DFT results

Calculations on the carbon-lutetium pair (CO–LuHf) in monoclinic hafnium oxide (charge 0, spin 1/2, on the O site with 3 Hf at a mean 2.08 Å, about C1 symmetry, nucleus: O with 1 C at 1.47 Å and 3 Hf at 2.21 to 2.22 Å, 1.47 Å from the atom with the most spin) with HSE06 yield an isotropic part of the ¹⁷O hyperfine tensor of -9.64 MHz, a ¹⁷O anisotropic HFCC A_aniso (A∥ = A_iso + 2A_aniso) of -11.1 MHz, a nuclear quadrupole coupling constant of ¹⁷O of -7.39 MHz, an asymmetry parameter of the electric-field-gradient (EFG) tensor of 0.40, an integrated spin magnetization in the atom's Voronoi volume of 0.067 electrons and a spin-up minus spin-down s occupation in the atom's PAW sphere of 0.001 electrons. With HSE06, we obtain for Y on Ge's site next to interstitial H in α-quartz GeO2 (space group P3121) (charge +1, spin 1/2, about C1 symmetry, nucleus: O with 1 Ge at 1.70 Å and 1 Y at 2.06 Å, 3.0 Å from the atom with the most spin) (remark: a lower, rearranged state exists) an isotropic part of the ¹⁷O hyperfine tensor of -4.78 MHz, a ¹⁷O anisotropic HFCC A_aniso (A∥ = A_iso + 2A_aniso) of -3.24 MHz, a nuclear quadrupole coupling constant of ¹⁷O of -5.93 MHz, an asymmetry parameter of the electric-field-gradient (EFG) tensor of 0.19, an integrated spin magnetization in the atom's Voronoi volume of 0.017 electrons and a spin-up minus spin-down s occupation in the atom's PAW sphere of 0.001 electrons. Calculations on the fluorine-fluorine pair (FO–FO) in θ-alumina (charge -1, spin 1/2, on the O site with 3 Al at a mean 1.83 Å and the O site with 3 Al at a mean 1.79 Å, about C1 symmetry, nucleus: O with 4 Al at 1.79 to 2.04 Å, 3.08 Å from the atom with the most spin) with PBEsol on HSE06 geometries yield an isotropic part of the ¹⁷O hyperfine tensor of -59.3 MHz, a ¹⁷O anisotropic HFCC A_aniso (A∥ = A_iso + 2A_aniso) of -4.96 MHz, a nuclear quadrupole coupling constant of ¹⁷O of -1.16 MHz and an integrated spin magnetization in the atom's Voronoi volume of 0.047 electrons. With PBEsol on HSE06 geometries, we obtain for the nitrogen-phosphorus pair (NO–PSi) in hafnon (hafnium silicate) (charge +1, spin 1/2, about Cs symmetry, nucleus: O with 1 P at 1.54 Å and 2 Hf at 2.21 to 2.36 Å, 2.66 Å from the atom with the most spin, mean of 2 alike) an isotropic part of the ¹⁷O hyperfine tensor of -1.50 MHz, a ¹⁷O anisotropic HFCC A_aniso (A∥ = A_iso + 2A_aniso) of -6.68 MHz, a nuclear quadrupole coupling constant of ¹⁷O of -4.85 MHz and an integrated spin magnetization in the atom's Voronoi volume of 0.037 electrons. Calculations on La on Zr's site next to Ti on Zr's site in monoclinic ZrO2 (space group P21/c) (charge -2, spin 1/2, about C1 symmetry, nucleus: O with 1 Ti at 2.02 Å and 2 Zr at 2.02 to 2.14 Å, 2.02 Å from the atom with the most spin) with r²SCAN on HSE06 geometries (remark: in a test radical the isotropic part was over 25% off the all-electron value) yield an isotropic part of the ¹⁷O hyperfine tensor of 1.59 MHz and a ¹⁷O anisotropic HFCC A_aniso (A∥ = A_iso + 2A_aniso) of -1.65 MHz. With DD-PBE0 on HSE06 geometries, we obtain for the magnesium-sulfur pair (MgSi–SO) in α-quartz silica (space group No. 154) (charge -1, spin 1/2, about C1 symmetry, nucleus: O with 1 Si at 1.57 Å and 1 Mg at 1.89 Å, 2.67 Å from the atom with the most spin) an isotropic part of the ¹⁷O hyperfine tensor of -48.9 MHz, a ¹⁷O anisotropic HFCC A_aniso (A∥ = A_iso + 2A_aniso) of -14.6 MHz, a nuclear quadrupole coupling constant of ¹⁷O of -2.51 MHz and an integrated spin magnetization in the atom's Voronoi volume of 0.087 electrons. Calculations on the zirconium-vacancy pair (ZrY–VO) in cubic yttrium oxide (charge 0, spin 1/2, on the Y site with 6 O at a mean 2.28 Å, about C1 symmetry, nucleus: O with 1 Zr at 2.14 Å and 3 Y at 2.24 to 2.30 Å, 2.14 Å from the atom with the most spin) with r²SCAN on HSE06 geometries (remark: in a test radical the isotropic part was over 25% off the all-electron value) yield an isotropic part of the ¹⁷O hyperfine tensor of -5.48 MHz and a ¹⁷O anisotropic HFCC A_aniso (A∥ = A_iso + 2A_aniso) of -3.57 MHz. With PBEsol on HSE06 geometries, we obtain for Fe on Ga's site next to Zn on Ga's site in β-Ga2O3 (space group C2/m) (charge -1, spin 5/2, on the Ga site with 4 O at a mean 1.84 Å and the Ga site with 6 O at a mean 2.00 Å, about C1 symmetry, nucleus: O with 2 Ga at 1.83 Å and 1 Fe at 1.97 Å, 1.97 Å from the atom with the most spin) an isotropic part of the ¹⁷O hyperfine tensor of -17.2 MHz, a ¹⁷O anisotropic HFCC A_aniso (A∥ = A_iso + 2A_aniso) of -1.58 MHz, a nuclear quadrupole coupling constant of ¹⁷O of 5.66 MHz and an integrated spin magnetization in the atom's Voronoi volume of 0.130 electrons. Calculations on the nitrogen-silicon pair (NO–SiHf) in HZO (space group No. 7) (polar orthorhombic phase, Hf and Zr in alternate (001) planes, charge +2, spin 1/2, on the O site with 2 Hf and 2 Zr at a mean 2.19 Å, about C1 symmetry, nucleus: O with 1 N at 1.36 Å, 1 Zr at 2.15 Å and 1 Hf at 2.24 Å, 1.36 Å from the atom with the most spin) with HSE06 yield an isotropic part of the ¹⁷O hyperfine tensor of -23.4 MHz, a ¹⁷O anisotropic HFCC A_aniso (A∥ = A_iso + 2A_aniso) of -37.3 MHz, a nuclear quadrupole coupling constant of ¹⁷O of -11.4 MHz, an asymmetry parameter of the electric-field-gradient (EFG) tensor of 0.29, an integrated spin magnetization in the atom's Voronoi volume of 0.205 electrons and a spin-up minus spin-down s occupation in the atom's PAW sphere of 0.004 electrons. With PBEsol on HSE06 geometries, we obtain for a substitutional nickel impurity at the tin site (NiSn) in rutile tin dioxide (charge +1, spin 1/2, about C2v symmetry, nucleus: O with 1 Ni at 1.85 Å and 2 Sn at 2.11 Å, 3.78 Å from the atom with the most spin) an isotropic part of the ¹⁷O hyperfine tensor of 0.00 MHz, a ¹⁷O anisotropic HFCC A_aniso (A∥ = A_iso + 2A_aniso) of 7.05 MHz and an integrated spin magnetization in the atom's Voronoi volume of 0.070 electrons. Calculations on the aluminum-magnesium pair (AlTi–MgTi) in rutile titanium dioxide (charge 0, spin 1/2, about C1 symmetry, nucleus: O with 1 O at 1.33 Å, 1 Al at 2.04 Å and 1 Ti at 2.23 Å, with the most spin) with DD-PBE0 on HSE06 geometries (remark: a lower, rearranged state exists) yield an isotropic part of the ¹⁷O hyperfine tensor of -32.9 MHz, a ¹⁷O anisotropic HFCC A_aniso (A∥ = A_iso + 2A_aniso) of -80.7 MHz, a nuclear quadrupole coupling constant of ¹⁷O of -14.2 MHz and an integrated spin magnetization in the atom's Voronoi volume of 0.460 electrons. Calculations on the lithium-magnesium pair (LiZn–MgZn) in wurtzite zinc oxide (space group No. 186) (charge 0, spin 1/2, about Cs symmetry, nucleus: O with 1 Li at 1.89 Å, 1 Mg at 1.93 Å and 2 Zn at 1.94 Å, 3.36 Å from the atom with the most spin) with r²SCAN on HSE06 geometries (remark: in a test radical the isotropic part was over 25% off the all-electron value) yield an isotropic part of the ¹⁷O hyperfine tensor of -1.78 MHz and a ¹⁷O anisotropic HFCC A_aniso (A∥ = A_iso + 2A_aniso) of -2.79 MHz.